Q: What does r²SCAN+rVV10 give for monoclinic C5H4CdN2O5 in P21/c?
A: The average Bader charge of Cd is 1.42 e, the average Bader charge of C is 1.10 e, the average Bader charge of O is -1.26 e, the average Bader charge of N is -1.33 e and the average Bader charge of H is 0.51 e.

Q: What does r²SCAN+rVV10 give for monoclinic PaSc2Se6Tl2 in C2/m?
A: The number of 6s electrons per thallium atom in filled states is 1.9, the normalized first moment of the occupied Tl 6s projected density of states about the VBM is -5.56 eV, the number of 6p electrons per thallium atom in filled states is 0.9, the number of 3d electrons per scandium atom in filled states is 1.6, the number of 6d electrons per protactinium atom in filled states is 2.5 and the number of 5f electrons per protactinium atom in filled states is 1.8.

Q: What does DFT (r2SCAN) give for TiNbCo in Cmcm?
A: The number of 3d electrons per titanium atom in filled states is 2.8, the normalized first moment of the occupied Ti 3d projected density of states about E_F is -1.87 eV, the number of 4d electrons per niobium atom in filled states is 4.4, the normalized first moment of the occupied Nb 4d projected density of states about E_F is -2.32 eV, the number of 3d electrons per cobalt atom in filled states is 7.7 and the normalized first moment of the occupied Co 3d projected density of states about E_F is -2.71 eV.

Task: estimate the r²SCAN+rVV10 result for rhombohedral NaSe2Y in R-3m.
Answer: V_zz(Se) -0.052 ×10²¹ V/m² and η of the EFG at Se 0.00

Q: What does r²SCAN+rVV10 give for tetragonal Ba2NNiSb in P4/mmm?
A: The theoretical fundamental gap including spin–orbit effects is 0.00 eV.

Q: What does DFT (r2SCAN) give for monoclinic As2O8Rb2Th in P21/c?
A: The formation energy from the elements is -2.3 eV/atom.

Task: estimate the DFT (r2SCAN) result for Heusler GeMnRh2.
Answer: site-projected magnetic moment of Rh 0.55 μ_B and site-projected magnetic moment of Mn 3.87 μ_B

Q: What does DFT (r2SCAN) give for CaCu2In2 in C2/m?
A: The Fermi-level density of states is 0.46 per eV per atom.

Task: estimate the DFT (r2SCAN) result for orthorhombic ordered Ba0.5Sr1.5Ga in Pmc21.
Answer: net spin moment 0.0 Bohr magnetons per atom

Q: What does DFT (r2SCAN) give for tetragonal Mg2MoPt9 in P4/mmm?
A: The inverse volume compressibility is 227 GPa.

Q: What does r²SCAN+rVV10 give for orthorhombic La2NTe in Cccm?
A: The volume per atom is 28 Å3/atom.

Q: What does r²SCAN shifted to the HSE06 gap give for monoclinic GeS3Y in P21/c?
A: The refractive index n at 21° from [100] (λ = 589 nm) is 2.69, the RI at 589 nm (along b) is 2.71 and the 589 nm refractive index for polarization 12° off the c-axis is 2.72.